Relaxed structures from a DFT study of an O vacancy near the interface of Si2N2O on Si(001)

They can include metastable forms and reference structures, such as a clean host or a free molecule. Learned potentials proposed many of the starting structures, and made any amorphous part.

A periodic cell (H8N50O24Si161), relaxed in r2SCAN:
243
Lattice="11.5491 0 0 0 11.5491 0 -0.0578 0.2343 28.0609" pbc="T T T"
O 7.327 7.462 0.097
N 11.357 0.228 0.156
N 3.536 3.256 0.305
Si 9.515 3.928 0.723
Si 6.543 11.477 0.664
Si 1.423 0.284 0.869
Si 5.11 3.672 0.916
Si 5.865 7.611 0.864
Si 1.359 7.703 0.895
Si 9.729 0.094 0.986
Si 10.476 7.792 0.991
Si 2.12 3.965 1.11
Si 1.91 9.758 2.017
Si 5.836 1.796 2.103
Si 9.625 5.867 2.093
Si 5.96 9.632 2.085
Si 9.557 2.062 2.241
Si 5.576 5.691 2.19
Si 9.77 9.666 2.247
Si 1.707 2.041 2.391
Si 1.934 5.926 2.353
Si 7.64 5.803 3.448
Si 3.903 9.742 3.373
Si 3.831 1.904 3.488
Si 7.65 1.981 3.584
Si 11.486 5.751 3.597
Si 7.79 9.612 3.557
Si 0.109 9.727 3.607
Si 11.394 2.026 3.728
Si 3.826 5.913 3.697
Si 3.844 3.869 4.876
Si 7.678 3.928 4.897
Si -0.001 7.749 4.913
Si 7.686 7.7 4.908
Si 3.872 7.886 4.917
Si 3.839 11.578 4.886
Si 7.709 11.572 4.907
Si 11.528 0.059 5.004
Si 11.49 3.927 5.047
Si 1.936 0.064 6.3
Si 1.938 3.888 6.275
Si 5.753 3.93 6.257
Si 9.552 3.923 6.333
Si 9.612 7.74 6.291
Si 1.932 7.781 6.279
Si 5.775 7.796 6.304
Si 5.769 11.6 6.261
Si 9.592 11.586 6.33
Si 5.768 2.003 7.617
Si 1.948 5.822 7.617
Si 5.743 5.837 7.647
Si 1.931 1.993 7.654
Si 9.588 1.987 7.666
Si 9.595 5.832 7.686
Si 1.904 9.693 7.668
Si 5.771 9.714 7.677
Si 9.586 9.667 7.684
Si -0.012 2.004 8.996
Si 3.852 2.024 9.002
Si 7.666 2.004 9.02
Si 0.016 5.8 8.984
Si 3.827 5.818 9.025
Si 7.662 5.83 9.035
Si -0.018 9.688 9.033
Si 3.834 9.71 9.037
Si 7.673 9.714 9.066
Si 0.004 7.715 10.335
Si -0.015 0.104 10.365
Si 3.839 0.13 10.376
Si 7.668 0.119 10.416
Si 0.001 3.902 10.403
Si 3.821 3.907 10.43
Si 7.671 3.901 10.425
Si 3.822 7.749 10.356
Si 7.663 7.757 10.378
Si 9.623 0.129 11.736
Si 1.911 0.172 11.73
Si 5.731 7.725 11.717
Si 9.629 7.713 11.676
Si 1.905 7.756 11.721
Si 5.732 0.138 11.78
Si 1.893 3.907 11.829
Si 5.74 3.889 11.803
Si 9.624 3.899 11.777
Si 9.652 9.676 12.939
Si 5.695 9.683 12.985
Si 1.892 9.755 12.964
Si 5.76 5.821 13.133
Si 9.591 5.837 13.116
Si 9.655 2.002 13.206
Si 1.91 5.87 13.152
Si 1.877 2.004 13.272
Si 5.721 2.021 13.268
Si 7.691 9.575 14.167
Si 3.765 9.702 14.335
Si -0.003 9.848 14.314
Si 3.859 5.825 14.517
Si 7.676 5.765 14.516
Si 11.501 5.954 14.479
Si 7.728 1.985 14.557
Si 3.777 2.007 14.706
Si 11.514 2.044 14.726
Si 7.677 11.396 15.561
Si 3.79 7.824 15.74
Si 7.653 7.795 15.684
Si -0.008 8.011 15.683
Si 3.779 11.459 15.888
Si 7.771 3.895 16.013
Si 0.018 4.139 15.97
Si 11.419 11.517 15.999
Si 3.809 4.027 16.074
Si 5.851 10.751 16.827
Si 9.573 8.249 16.926
Si 5.727 8.273 16.975
Si 1.855 7.866 17.101
Si 9.314 11.164 17.207
Si 5.808 3.677 17.337
Si 1.835 11.114 17.277
Si 9.714 4.407 17.396
Si 1.867 4.619 17.405
O 9.109 1.077 18.001
N 1.632 6.302 18.01
N 1.881 9.456 18.009
N 9.079 9.612 18.074
N 5.824 2.191 18.389
H 9.964 3.383 18.448
O 5.578 7.435 18.372
Si 9.788 6.587 18.469
N 2.008 0.657 18.639
O 1.792 3.457 18.596
Si 6.052 0.476 18.714
N 6.068 4.692 18.748
N 8.281 7.144 19.087
Si 5.45 6.174 19.414
Si 8.649 1.562 19.479
Si 8.296 8.826 19.491
N 4.804 11.043 19.521
Si 1.832 2.157 19.559
Si 6.206 3.279 19.718
Si 1.123 6.545 19.686
N 11.017 7.032 19.663
Si 1.571 9.433 19.707
N 3.915 5.878 19.83
Si 3.281 11.712 19.758
N 7.388 0.472 19.873
H 7.914 6.648 19.896
O 6.827 9.365 19.972
O -0.006 9.68 20.027
N 7.889 3.038 20.074
O 9.96 1.316 20.414
N 3.335 1.731 20.384
N 1.983 7.929 20.379
Si 10.829 8.385 20.735
Si 5.463 9.919 20.703
N 2.47 10.534 20.675
N 1.354 5.287 20.752
O 6.345 6.503 20.832
N 0.744 2.518 20.946
N 9.206 8.761 20.972
Si 3.069 5.47 21.119
Si 4.301 2.8 21.273
N 4.683 8.549 21.443
Si 7.416 0.299 21.574
Si 10.74 2.166 21.562
Si 8.253 3.263 21.739
Si 1.369 3.925 21.746
O 9.863 3.551 21.785
N 3.128 3.894 21.757
Si 3.018 8.064 21.799
N 5.917 11.117 21.923
Si 5.889 7.433 22.099
O 11.493 8.205 22.212
H 7.446 4.357 22.276
Si 2.318 10.696 22.337
N 8.625 10.961 22.354
N 7.895 1.738 22.525
N 2.986 6.519 22.508
Si 8.645 9.27 22.496
N 7.121 8.48 22.777
O 0.975 11.416 22.82
O 3.487 11.612 22.946
N 4.904 2.112 22.975
N 2.518 9.176 23.016
Si 5.041 0.279 23.139
N 10.652 1.459 23.172
H 5.827 2.519 23.174
Si 9.057 0.717 23.399
N 0.762 4.264 23.356
N 5.356 6.351 23.44
H 6.731 8.8 23.664
Si 0.714 1.109 23.831
Si 11.068 8.074 23.763
N 2.076 2.181 23.897
Si 3.737 5.968 23.941
O 7.919 6.068 23.865
N 10.489 6.503 23.944
N 9.706 9.133 23.933
Si 3.706 2.604 24.228
Si 11.26 5.079 24.327
N 3.437 4.306 24.421
Si 6.492 5.973 24.602
Si 1.794 3.777 24.704
Si 2.142 9.316 24.673
H 6.517 11.061 24.67
N 5.606 11.516 24.688
Si 9.174 5.945 24.829
N 0.826 8.166 24.889
H 1.665 10.644 24.914
N 8.492 11.571 24.934
N 9.841 4.351 24.998
O 6.533 4.475 25.228
Si 9.197 10.035 25.302
O 0.519 0.716 25.396
N 3.219 6.788 25.378
N 0.794 5.369 25.724
N 4.107 1.992 25.829
Si 1.524 6.909 25.833
O 6.405 7.124 25.761
O 3.358 9.31 25.806
Si 5.462 0.998 26.042
O 8.056 9.2 26.125
N 6.882 1.993 26.171
O 8.888 6.687 26.245
N 9.802 1.756 26.34
N 1.627 3.14 26.338
O 10.401 10.5 26.296
Si 8.271 1.007 26.403
Si 9.761 3.453 26.441
Si 10.984 0.485 26.537
Si 6.89 3.66 26.609
Si 7.667 7.707 26.601
Si 3.522 7.925 26.649
Si 2.957 2.356 27.094
Si 0.829 4.353 27.243
N 8.383 3.913 27.371
N 1.966 7.551 27.384
O 5.476 11.67 27.415
O 5.792 4.264 27.586
H 10.014 8.161 27.64
N 10.796 4.032 27.671
O 4.679 8 27.742
O 2.459 0.932 27.754
N 8.153 0.291 28.016

A periodic cell (H8N50O24Si161, charge +2), relaxed in r2SCAN:
243
Lattice="11.5491 0 0 0 11.5491 0 -0.0578 0.2343 28.0609" pbc="T T T"
O 7.364 7.466 0.107
N 11.336 0.239 0.165
N 3.506 3.328 0.352
Si 9.498 3.916 0.706
Si 6.547 11.486 0.662
Si 1.393 0.335 0.878
Si 5.1 3.693 0.918
Si 5.901 7.627 0.86
Si 1.373 7.764 0.902
Si 9.712 0.103 0.973
Si 10.482 7.81 0.993
Si 2.081 4.023 1.125
Si 1.906 9.806 2.043
Si 5.817 1.807 2.12
Si 9.628 5.87 2.084
Si 5.966 9.644 2.101
Si 5.595 5.707 2.193
Si 9.534 2.071 2.251
Si 9.767 9.677 2.253
Si 1.686 2.089 2.413
Si 1.929 5.976 2.366
Si 7.652 5.812 3.448
Si 3.905 9.759 3.376
Si 3.814 1.91 3.491
Si 7.633 1.987 3.592
Si 11.479 5.777 3.598
Si 7.792 9.624 3.565
Si 0.102 9.752 3.616
Si 11.371 2.039 3.738
Si 3.833 5.924 3.69
Si 3.838 0.041 4.897
Si 3.836 3.88 4.882
Si 7.673 3.939 4.906
Si 7.689 7.705 4.914
Si -0.01 7.766 4.922
Si 3.869 7.895 4.919
Si 7.704 11.58 4.92
Si 11.52 0.077 5.021
Si 11.484 3.95 5.056
Si 1.934 0.071 6.303
Si 5.764 0.062 6.266
Si 1.933 3.892 6.281
Si 5.749 3.933 6.259
Si 9.546 3.932 6.339
Si 1.929 7.786 6.274
Si 5.775 7.804 6.297
Si 9.608 7.753 6.297
Si 9.584 11.597 6.339
Si 5.763 2.008 7.623
Si 1.939 5.832 7.621
Si 5.738 5.846 7.643
Si 1.926 1.993 7.664
Si 9.585 1.995 7.675
Si 9.591 5.844 7.691
Si 1.904 9.696 7.663
Si 5.767 9.721 7.671
Si 9.582 9.677 7.689
Si -0.017 2.003 9.002
Si 3.853 2.023 9.005
Si 7.661 2.008 9.023
Si 0.01 5.8 8.985
Si 3.827 5.818 9.02
Si 7.653 5.831 9.03
Si -0.017 9.692 9.024
Si 3.834 9.714 9.025
Si 7.665 9.72 9.058
Si 0.002 7.724 10.324
Si 3.823 7.757 10.341
Si -0.016 0.094 10.364
Si 3.837 0.121 10.371
Si 7.664 0.115 10.412
Si -0.006 3.902 10.399
Si 3.815 3.906 10.423
Si 7.662 3.906 10.419
Si 7.651 7.765 10.362
Si 9.617 7.721 11.648
Si 9.62 0.108 11.733
Si 1.913 0.171 11.724
Si 5.726 7.72 11.715
Si 1.909 7.759 11.702
Si 5.732 0.129 11.779
Si 1.89 3.903 11.818
Si 5.735 3.884 11.798
Si 9.616 3.894 11.768
Si 1.895 9.749 12.949
Si 9.627 9.656 12.947
Si 5.695 9.676 12.989
Si 5.749 5.816 13.122
Si 1.912 5.87 13.123
Si 9.57 5.853 13.072
Si 9.654 1.987 13.18
Si 1.885 2.002 13.259
Si 5.716 2.009 13.255
Si 7.677 9.535 14.213
Si 3.76 9.701 14.338
Si -0.001 9.839 14.298
Si 11.488 5.982 14.416
Si 7.732 1.943 14.533
Si 3.845 5.804 14.513
Si 7.676 5.766 14.49
Si 3.782 1.997 14.71
Si 11.516 2.047 14.701
Si 7.644 11.372 15.582
Si 7.603 7.747 15.741
Si 3.774 7.808 15.714
Si -0.03 8.002 15.67
Si 7.817 3.878 15.928
Si -0.007 4.179 15.88
Si 3.784 11.45 15.898
Si 11.415 11.515 15.953
Si 3.818 4.007 16.085
Si 9.561 8.238 16.924
Si 5.83 10.701 16.886
Si 1.854 7.87 17.096
Si 5.649 8.196 17.054
Si 9.332 11.149 17.2
Si 5.895 3.656 17.263
Si 1.812 4.65 17.345
Si 1.811 11.114 17.275
Si 9.724 4.415 17.357
O 9.185 1.052 17.997
N 1.693 6.311 18.032
N 1.893 9.451 17.979
N 9.088 9.604 18.057
N 6.007 2.182 18.292
H 10.016 3.367 18.366
O 5.335 7.306 18.427
O 1.523 3.509 18.5
Si 9.777 6.584 18.476
N 1.926 0.669 18.608
N 6.266 4.694 18.636
Si 6.122 0.486 18.735
N 8.261 7.152 19.082
Si 1.737 2.213 19.444
Si 5.506 6.015 19.419
Si 8.747 1.519 19.491
Si 8.294 8.842 19.492
Si 6.399 3.267 19.622
N 4.836 11.178 19.594
Si 3.306 0.333 19.721
Si 1.127 6.548 19.704
N 11.027 7.028 19.655
Si 1.641 9.452 19.694
N 7.459 0.464 19.882
H 7.915 6.666 19.906
O 6.81 9.376 19.926
N 3.38 2.031 19.997
N 4.118 5.191 19.995
O 0.057 9.646 20.011
N 8.035 3.024 20.051
N 2.1 7.914 20.346
O 10.059 1.266 20.409
Si 4.227 3.401 20.635
N 2.498 10.627 20.609
Si 10.845 8.392 20.728
Si 5.5 9.988 20.744
N 1.365 5.299 20.788
O 6.298 6.483 20.827
N 0.787 2.504 20.941
N 9.223 8.765 20.952
Si 3.025 5.466 21.251
N 4.724 8.57 21.43
Si 7.485 0.306 21.599
Si 10.799 2.127 21.577
Si 8.343 3.258 21.739
O 9.954 3.533 21.783
Si 1.387 3.885 21.789
Si 3.073 8.124 21.818
N 3.114 3.865 21.851
N 6.014 11.11 21.985
Si 5.914 7.446 22.111
H 7.534 4.371 22.23
O -0.014 8.207 22.19
Si 2.407 10.779 22.283
N 8.723 10.964 22.331
N 8.004 1.739 22.515
N 3.047 6.578 22.529
Si 8.687 9.281 22.493
O 3.597 0.198 22.702
N 7.163 8.482 22.753
O 1.055 11.415 22.844
N 2.601 9.264 22.995
Si 5.119 0.331 23.193
N 10.734 1.446 23.19
N 5.164 2.061 23.3
Si 9.135 0.705 23.405
N 0.815 4.26 23.423
H 6.06 2.496 23.499
N 5.385 6.38 23.463
H 6.761 8.849 23.617
Si 11.109 8.079 23.751
Si 0.795 1.098 23.864
N 2.19 2.131 23.939
O 7.952 6.065 23.866
N 10.54 6.502 23.933
N 9.738 9.121 23.925
Si 3.777 5.975 23.994
Si 3.865 2.612 24.256
N 3.492 4.315 24.438
Si 11.323 5.102 24.406
Si 6.531 5.97 24.611
Si 1.888 3.682 24.668
Si 2.203 9.371 24.652
Si 9.218 5.947 24.82
N 5.409 11.378 24.792
N 0.887 8.224 24.853
N 8.53 11.558 24.908
N 9.88 4.354 25.009
H 1.792 10.71 24.955
H 5.249 10.423 25.085
O 6.549 4.467 25.225
Si 9.214 10.028 25.291
O 0.552 0.727 25.43
N 3.219 6.785 25.416
O 3.463 9.304 25.749
O 6.438 7.11 25.78
N 4.131 2.078 25.937
N 0.683 5.528 25.861
Si 1.52 6.984 25.87
Si 5.416 0.975 26.061
N 6.864 1.954 26.136
O 8.084 9.192 26.127
O 8.926 6.684 26.243
N 9.792 1.742 26.329
N 1.631 3.232 26.333
O 10.419 10.491 26.297
Si 8.259 0.981 26.357
Si 9.765 3.438 26.437
Si 10.979 0.483 26.531
Si 6.879 3.622 26.592
Si 7.706 7.7 26.605
Si 3.559 7.946 26.651
Si 2.95 2.432 27.121
Si 0.799 4.421 27.244
N 8.373 3.887 27.361
N 1.995 7.668 27.395
O 5.448 11.662 27.455
O 5.79 4.224 27.586
H 10.021 8.182 27.643
N 10.792 3.986 27.693
O 4.718 8.023 27.743
O 2.424 1.014 27.785
N 8.146 0.292 28.008

A periodic cell (H8N50O24Si161), relaxed in r2SCAN:
243
Lattice="11.5491 0 0 0 11.5491 0 -0.0578 0.2343 28.0609" pbc="T T T"
O 7.362 7.463 0.106
N 11.336 0.235 0.161
N 3.51 3.324 0.347
Si 9.499 3.911 0.715
Si 6.541 11.482 0.67
Si 1.394 0.33 0.882
Si 5.107 3.694 0.918
Si 5.898 7.624 0.867
Si 1.37 7.761 0.909
Si 9.708 0.098 0.978
Si 10.483 7.804 0.992
Si 2.085 4.015 1.132
Si 1.904 9.805 2.034
Si 5.82 1.806 2.104
Si 9.627 5.867 2.079
Si 5.967 9.641 2.095
Si 9.532 2.061 2.246
Si 5.587 5.704 2.186
Si 9.763 9.674 2.247
Si 1.68 2.08 2.405
Si 1.927 5.972 2.363
Si 7.647 5.81 3.446
Si 3.902 9.754 3.376
Si 3.813 1.914 3.484
Si 7.631 1.986 3.589
Si 11.478 5.77 3.597
Si 7.791 9.617 3.567
Si 0.098 9.746 3.613
Si 11.367 2.038 3.736
Si 3.829 5.924 3.691
Si 3.832 0.041 4.885
Si 3.836 3.877 4.87
Si 7.673 3.934 4.897
Si 7.685 7.702 4.911
Si 11.537 7.762 4.914
Si 3.869 7.893 4.915
Si 7.701 11.579 4.911
Si 11.515 0.073 5.01
Si 11.479 3.942 5.047
Si 1.928 0.069 6.296
Si 5.759 0.058 6.258
Si 1.93 3.892 6.272
Si 5.745 3.935 6.252
Si 9.544 3.932 6.337
Si 9.607 7.746 6.296
Si 1.926 7.783 6.272
Si 5.771 7.8 6.301
Si 9.581 11.593 6.335
Si 5.762 2.007 7.613
Si 1.94 5.824 7.613
Si 5.736 5.84 7.641
Si 1.923 1.994 7.654
Si 9.582 1.993 7.667
Si 9.588 5.837 7.69
Si 1.899 9.695 7.659
Si 5.762 9.72 7.668
Si 9.578 9.673 7.685
Si -0.019 1.999 8.998
Si 3.847 2.022 8.998
Si 7.658 2.005 9.017
Si 0.011 5.799 8.984
Si 3.821 5.817 9.019
Si 7.651 5.832 9.031
Si 3.828 9.711 9.027
Si 11.529 9.688 9.024
Si 7.66 9.718 9.058
Si 0.002 7.718 10.328
Si 3.819 7.751 10.343
Si -0.018 0.093 10.365
Si 3.836 0.125 10.371
Si 7.661 0.117 10.412
Si -0.006 3.898 10.402
Si 3.816 3.904 10.423
Si 7.662 3.901 10.418
Si 7.645 7.761 10.366
Si 9.613 7.723 11.648
Si 9.615 0.106 11.732
Si 1.91 0.165 11.727
Si 5.72 7.722 11.715
Si 1.908 7.756 11.708
Si 5.728 0.127 11.777
Si 1.891 3.899 11.822
Si 5.734 3.882 11.798
Si 9.612 3.892 11.77
Si 1.895 9.746 12.963
Si 5.692 9.675 12.99
Si 9.627 9.656 12.952
Si 5.747 5.814 13.125
Si 1.913 5.868 13.132
Si 9.572 5.853 13.074
Si 9.657 1.982 13.185
Si 1.885 1.997 13.268
Si 5.719 2.01 13.26
Si 7.668 9.541 14.204
Si 3.766 9.7 14.341
Si -0.008 9.834 14.298
Si 11.484 5.981 14.417
Si 7.732 1.941 14.534
Si 3.85 5.8 14.517
Si 7.674 5.771 14.488
Si 3.785 1.99 14.711
Si 11.514 2.039 14.704
Si 7.655 11.368 15.59
Si 3.778 7.806 15.722
Si 7.609 7.755 15.738
Si -0.018 8 15.678
Si 7.82 3.88 15.928
Si -0.002 4.176 15.885
Si 3.785 11.446 15.909
Si 11.422 11.504 15.967
Si 3.819 4.003 16.092
Si 9.563 8.236 16.921
Si 5.838 10.7 16.884
Si 5.658 8.198 17.05
Si 1.859 7.868 17.09
Si 9.336 11.147 17.191
Si 5.9 3.659 17.255
Si 1.814 4.642 17.338
Si 1.82 11.112 17.268
Si 9.726 4.413 17.355
O 9.192 1.051 18.003
N 1.697 6.304 18.036
N 1.905 9.449 17.987
N 9.095 9.602 18.067
N 6.009 2.181 18.295
H 10.009 3.367 18.369
O 5.342 7.309 18.433
O 1.522 3.508 18.508
Si 9.778 6.584 18.468
N 1.93 0.666 18.613
N 6.268 4.693 18.639
Si 6.125 0.482 18.728
N 8.266 7.149 19.092
Si 1.74 2.209 19.442
Si 5.51 6.016 19.417
Si 8.748 1.517 19.488
Si 8.3 8.842 19.487
Si 6.399 3.266 19.618
N 4.84 11.18 19.601
Si 3.308 0.332 19.719
Si 1.128 6.544 19.694
N 11.028 7.028 19.657
Si 1.648 9.45 19.69
N 7.459 0.464 19.886
H 7.93 6.664 19.92
O 6.817 9.374 19.94
N 3.38 2.03 20.006
N 4.122 5.194 20
O 0.066 9.647 20.025
N 8.034 3.021 20.056
N 2.102 7.911 20.349
O 10.055 1.266 20.418
Si 4.229 3.403 20.635
N 2.505 10.624 20.613
Si 10.849 8.389 20.727
Si 5.503 9.991 20.745
N 1.365 5.3 20.791
O 6.297 6.483 20.832
N 0.787 2.503 20.945
N 9.228 8.766 20.954
Si 3.025 5.467 21.25
N 4.725 8.574 21.436
Si 7.486 0.306 21.599
Si 10.799 2.128 21.581
Si 8.341 3.255 21.74
O 9.952 3.532 21.789
Si 1.389 3.885 21.788
Si 3.072 8.124 21.817
N 3.115 3.867 21.853
N 6.016 11.109 21.991
Si 5.915 7.448 22.111
H 7.536 4.37 22.234
O -0.014 8.199 22.192
Si 2.407 10.777 22.283
N 8.723 10.964 22.333
N 8.002 1.739 22.521
N 3.049 6.578 22.531
Si 8.689 9.281 22.491
O 3.596 0.192 22.714
N 7.167 8.478 22.758
O 1.056 11.417 22.844
N 2.597 9.262 22.996
Si 5.12 0.329 23.198
N 10.733 1.445 23.193
N 5.163 2.059 23.304
Si 9.132 0.705 23.409
N 0.816 4.259 23.424
H 6.059 2.491 23.506
N 5.387 6.378 23.464
H 6.774 8.833 23.631
Si 11.108 8.074 23.752
Si 0.795 1.098 23.867
N 2.189 2.131 23.941
O 7.954 6.061 23.865
N 10.539 6.498 23.936
N 9.739 9.119 23.924
Si 3.778 5.974 23.994
Si 3.863 2.609 24.262
N 3.493 4.315 24.439
Si 11.324 5.098 24.409
Si 6.532 5.965 24.611
Si 1.887 3.683 24.674
Si 2.198 9.366 24.652
Si 9.218 5.941 24.822
N 5.409 11.376 24.796
N 0.886 8.217 24.854
N 8.526 11.555 24.908
N 9.881 4.35 25.009
H 1.782 10.703 24.956
H 5.241 10.423 25.091
O 6.553 4.462 25.22
Si 9.213 10.027 25.29
O 0.551 0.725 25.43
N 3.221 6.786 25.414
O 3.46 9.302 25.746
O 6.441 7.106 25.778
N 4.129 2.075 25.937
N 0.689 5.521 25.859
Si 1.522 6.979 25.875
Si 5.416 0.974 26.066
N 6.863 1.952 26.133
O 8.085 9.185 26.121
O 8.925 6.678 26.243
N 9.79 1.738 26.321
N 1.631 3.227 26.334
O 10.423 10.488 26.287
Si 8.257 0.977 26.365
Si 9.764 3.433 26.44
Si 10.979 0.48 26.536
Si 6.879 3.62 26.594
Si 7.707 7.696 26.609
Si 3.558 7.946 26.654
Si 2.95 2.427 27.129
Si 0.802 4.414 27.253
N 8.373 3.883 27.359
N 1.995 7.665 27.394
O 5.447 11.656 27.453
O 5.787 4.233 27.576
H 10.025 8.18 27.64
N 10.79 3.985 27.69
O 4.724 8.027 27.734
O 2.42 1.005 27.775
N 8.142 0.286 28.001

A periodic cell (H8N50O24Si161, charge +1, net moment 1 μB), relaxed in r2SCAN:
243
Lattice="11.5491 0 0 0 11.5491 0 -0.0578 0.2343 28.0609" pbc="T T T"
O 7.374 7.464 0.1
N 11.347 0.237 0.156
N 3.519 3.327 0.343
Si 9.509 3.913 0.704
Si 6.555 11.484 0.659
Si 1.404 0.333 0.874
Si 5.114 3.694 0.912
Si 5.91 7.626 0.858
Si 1.383 7.763 0.899
Si 9.72 0.101 0.969
Si 10.494 7.807 0.986
Si 2.094 4.02 1.122
Si 1.916 9.806 2.032
Si 5.829 1.808 2.104
Si 9.638 5.869 2.075
Si 5.978 9.643 2.091
Si 9.543 2.066 2.242
Si 5.602 5.706 2.183
Si 9.776 9.676 2.243
Si 1.694 2.086 2.402
Si 1.939 5.975 2.358
Si 7.66 5.812 3.44
Si 3.915 9.757 3.369
Si 3.824 1.913 3.481
Si 7.643 1.988 3.584
Si 11.489 5.775 3.59
Si 7.803 9.621 3.56
Si 0.111 9.75 3.608
Si 11.38 2.04 3.731
Si 3.842 5.925 3.684
Si 3.846 0.042 4.884
Si 3.847 3.88 4.869
Si 7.684 3.938 4.895
Si 7.698 7.704 4.906
Si 0 7.765 4.912
Si 3.88 7.895 4.91
Si 7.713 11.58 4.909
Si 11.529 0.076 5.009
Si 11.492 3.947 5.045
Si 5.758 3.935 6.249
Si 1.942 0.071 6.293
Si 5.773 0.061 6.255
Si 1.942 3.893 6.27
Si 9.556 3.933 6.332
Si 1.938 7.786 6.267
Si 5.784 7.803 6.293
Si 9.618 7.751 6.29
Si 9.593 11.596 6.33
Si 5.773 2.009 7.611
Si 1.95 5.829 7.61
Si 5.747 5.844 7.635
Si 1.935 1.995 7.652
Si 9.594 1.995 7.665
Si 9.6 5.842 7.684
Si 1.912 9.697 7.654
Si 5.775 9.722 7.663
Si 9.591 9.676 7.68
Si -0.007 2.002 8.993
Si 3.861 2.024 8.995
Si 7.67 2.007 9.014
Si 0.021 5.8 8.978
Si 3.835 5.819 9.013
Si 7.663 5.832 9.024
Si -0.008 9.691 9.017
Si 3.842 9.714 9.019
Si 7.673 9.72 9.051
Si 0.013 7.722 10.319
Si 3.832 7.755 10.336
Si -0.006 0.095 10.358
Si 3.847 0.124 10.365
Si 7.673 0.117 10.405
Si 0.005 3.901 10.394
Si 3.826 3.906 10.416
Si 7.673 3.904 10.412
Si 7.659 7.765 10.357
Si 9.626 7.723 11.641
Si 9.628 0.108 11.726
Si 1.922 0.169 11.719
Si 5.734 7.722 11.708
Si 1.92 7.758 11.698
Si 5.74 0.13 11.771
Si 1.901 3.902 11.813
Si 5.745 3.884 11.791
Si 9.625 3.894 11.762
Si 1.906 9.748 12.949
Si 9.638 9.657 12.943
Si 5.704 9.677 12.983
Si 5.759 5.816 13.117
Si 1.923 5.87 13.121
Si 9.582 5.854 13.066
Si 9.666 1.985 13.176
Si 1.896 2.001 13.257
Si 5.728 2.011 13.251
Si 7.683 9.539 14.202
Si 3.774 9.701 14.332
Si 0.007 9.837 14.291
Si 11.496 5.983 14.41
Si 7.743 1.943 14.527
Si 3.858 5.803 14.508
Si 7.686 5.769 14.483
Si -0.023 2.044 14.696
Si 3.794 1.994 14.704
Si 7.66 11.371 15.579
Si 3.786 7.808 15.711
Si 7.617 7.752 15.732
Si -0.013 8.001 15.667
Si 7.829 3.88 15.921
Si 0.006 4.178 15.876
Si 3.795 11.449 15.897
Si 11.429 11.511 15.954
Si 3.829 4.006 16.082
Si 9.573 8.238 16.916
Si 5.845 10.701 16.878
Si 5.664 8.198 17.045
Si 1.867 7.87 17.087
Si 9.345 11.149 17.189
Si 5.908 3.658 17.253
Si 9.735 4.415 17.349
Si 1.824 4.647 17.335
Si 1.826 11.114 17.265
O 9.199 1.052 17.994
N 1.705 6.308 18.027
N 1.909 9.451 17.976
N 9.102 9.604 18.055
N 6.019 2.182 18.287
H 10.021 3.368 18.362
O 5.35 7.308 18.423
O 1.533 3.509 18.498
Si 9.788 6.585 18.465
N 1.938 0.668 18.604
N 6.277 4.694 18.631
Si 6.134 0.485 18.725
N 8.273 7.151 19.08
Si 1.749 2.211 19.436
Si 5.519 6.016 19.412
Si 8.758 1.519 19.483
Si 8.308 8.843 19.483
Si 6.41 3.267 19.614
N 11.038 7.028 19.65
N 4.849 11.18 19.591
Si 3.318 0.333 19.714
Si 1.138 6.547 19.693
Si 1.655 9.451 19.686
N 7.47 0.465 19.878
H 7.931 6.666 19.905
O 6.824 9.376 19.926
N 3.391 2.031 19.995
N 8.045 3.023 20.048
N 4.131 5.194 19.991
O 0.072 9.647 20.011
N 2.112 7.913 20.341
O 10.068 1.267 20.407
Si 4.238 3.403 20.628
N 2.512 10.626 20.604
Si 10.858 8.39 20.721
Si 5.513 9.99 20.738
N 1.376 5.3 20.783
O 6.308 6.483 20.823
N 0.797 2.503 20.936
N 9.236 8.765 20.946
Si 3.036 5.467 21.244
N 4.735 8.572 21.426
Si 7.496 0.306 21.592
Si 10.809 2.128 21.573
Si 8.352 3.257 21.733
O 9.964 3.533 21.78
Si 1.398 3.885 21.782
N 3.126 3.866 21.845
Si 3.083 8.124 21.811
N 6.025 11.11 21.982
Si 5.926 7.447 22.104
H 7.546 4.37 22.227
O -0.003 8.203 22.185
Si 2.418 10.778 22.277
N 8.734 10.964 22.325
N 8.014 1.739 22.511
N 3.058 6.579 22.524
Si 8.699 9.281 22.485
O 3.607 0.197 22.699
N 7.176 8.48 22.749
O 1.066 11.416 22.838
N 2.611 9.264 22.989
Si 5.13 0.331 23.189
N 10.744 1.446 23.185
N 5.174 2.061 23.296
Si 9.144 0.705 23.401
N 0.826 4.259 23.417
H 6.07 2.495 23.496
N 5.396 6.379 23.456
H 6.777 8.843 23.617
Si 11.119 8.077 23.745
Si 0.806 1.098 23.859
N 2.201 2.131 23.934
O 7.964 6.063 23.858
N 10.55 6.501 23.928
N 9.749 9.12 23.918
Si 3.788 5.975 23.987
Si 3.875 2.611 24.253
N 3.503 4.315 24.432
Si 11.335 5.1 24.401
Si 6.542 5.967 24.604
Si 2.212 9.369 24.646
Si 1.898 3.682 24.665
Si 9.228 5.944 24.815
N 0.898 8.221 24.846
N 5.418 11.377 24.787
H 1.799 10.707 24.95
N 8.538 11.557 24.902
N 9.891 4.352 25.002
H 5.253 10.423 25.082
O 6.562 4.464 25.216
Si 9.224 10.027 25.284
O 0.563 0.726 25.423
N 3.231 6.786 25.409
O 3.473 9.303 25.741
O 6.45 7.107 25.772
N 4.141 2.077 25.931
N 0.697 5.525 25.853
Si 1.532 6.982 25.866
Si 5.426 0.975 26.057
N 6.874 1.953 26.128
O 8.094 9.189 26.117
O 8.936 6.681 26.236
N 9.802 1.74 26.318
N 1.642 3.23 26.327
O 10.431 10.489 26.286
Si 8.269 0.979 26.355
Si 9.776 3.435 26.432
Si 10.99 0.481 26.527
Si 6.889 3.621 26.587
Si 7.717 7.698 26.6
Si 3.57 7.946 26.646
Si 2.961 2.43 27.119
Si 0.811 4.418 27.242
N 8.383 3.885 27.353
N 2.006 7.667 27.388
O 5.459 11.659 27.447
O 5.799 4.23 27.574
H 10.034 8.18 27.635
N 10.801 3.986 27.685
O 4.732 8.025 27.732
O 2.433 1.01 27.774
N 8.154 0.289 27.998
